DFT results

Task: estimate the r2SCAN+rVV10 result for the reaction BuSH → SBu* + H* (by S-H scission, opening one of the surface's Si-Si bonds; BuSH = butanethiol) on Cl-terminated Si(100)-(2×1), one Cl per surface dimer atom (in-plane cell area 1.18 nm²).
Answer: dTS(H–Si) of the bond formed in the reaction 1.89 Å, dTS(S–Si) of the bond formed in the reaction 2.27 Å, dTS(S–H) of the bond cleaved in the reaction 1.49 Å, transition-state distance of the cleaved Si-Si bond 3.08 Å and lower bound on the imaginary frequency along the reaction coordinate at the transition state 710 cm⁻¹